- GaAl2(PO4)3 (space group C2): r2SCAN meta-GGA B0 37 GPa
- BaTaO2N (space group P4/mmm): r²SCAN shifted to the HSE06 gap theoretical E_onset − Eg 0.24 eV, direct absorption onset at α = 10 μm⁻¹ 2.14 eV, optical absorption coefficient for vertical transitions at a wavelength of 589 nm 9.1 per μm, theoretical maximum power conversion efficiency of a 0.5 μm thick solar cell from direct absorption 23.0 %
- Y5Fe2B6 (space group R-3m): r2SCAN meta-GGA density of states at the Fermi level 0.38 per eV per atom
- Mg2CoRuP2 (space group Ibam): r2SCAN meta-GGA elastic constant C11 252 GPa, elastic constant C12 84.3 GPa, elastic constant C13 63.5 GPa, elastic constant C22 210 GPa, elastic constant C23 76.4 GPa, elastic constant C33 244 GPa
- La2Sc2Sb2P (space group I4/mmm): r²SCAN+rVV10 absorption cross section per unit volume of a small sphere in water from 400 to 700 nm 13 μm²/μm³, absorption cross section per unit volume of a small sphere in water from 700 to 1350 nm 10 μm²/μm³
- Tl2HgSnI4 (space group C2/m): r²SCAN+rVV10 valence-band separation Ev1 − Ev2 0.94 eV
- MnRuRhGa (space group F-43m): r2SCAN meta-GGA volume dependence of the magnetic moment, ∂ln m/∂ln V 0.71, bulk modulus 211 GPa
- Y5NiCu4 (space group P4/mmm): r2SCAN meta-GGA R at λ = 450 nm 35 %, R at λ = 550 nm 39 %, R at λ = 633 nm 48 %, R at λ = 650 nm 51 %
- CsAgGa2Cl8 (space group P-3): r²SCAN+rVV10 gallium 4p occupation number per atom 1.5, chlorine 3p occupation number per atom 5.4, normalized first moment of the occupied Cl 3p projected density of states about the VBM -2.36 eV
- Fe2Pt8Ga (space group C2/m): r2SCAN meta-GGA density of states at the Fermi level 0.65 per eV per atom
- Sc2O2IBr (space group C2/m): r²SCAN+rVV10 formation enthalpy -2.96 eV/atom
- AgOs2O2Br6 (space group Cm): r²SCAN+rVV10 plasma energy ħω_p 2.90 eV, Fermi velocity vF (rms) 3.84 ×10⁵ m/s, figure of merit ρ0λ 28.1 ×10⁻¹⁶ Ω m², lowest plasma frequency ωp 0.63 eV, largest intraband plasma frequency 4.93 eV, electrical resistivity times electron mean free path (ρ·λ) for transport along the best axis 10.7 ×10⁻¹⁶ Ω m²
- TaWSe4 (space group P-6m2): r²SCAN+rVV10 tantalum 5d occupation number per atom 3.9, tungsten 5d occupation number per atom 5.0, band center ε_5d − EF of occupied W states -3.07 eV, selenium 4p occupation number per atom 4.3, band center ε_4p − EF of occupied Se states -3.41 eV
- Er2S3 (space group P21/m): r2SCAN meta-GGA erbium 5d occupation number per atom 1.8, sulfur 3p occupation number per atom 4.7, normalized first moment of the occupied S 3p projected density of states about the VBM -2.29 eV
- CsIF8 (space group P4/nmm): r²SCAN shifted to the HSE06 gap static index of refraction (electronic only) 1.51, high-frequency dielectric constant 2.29, real refractive index (589 nm) 1.53, long-wavelength Δn 0.035, birefringence Δn at 589 nm 0.038, Vd 49
- Ca2RhB10 (space group Pbam): r2SCAN meta-GGA imaginary part of the interband dielectric function at 3 eV 7.9, imaginary part of the interband dielectric function at 5 eV 5.1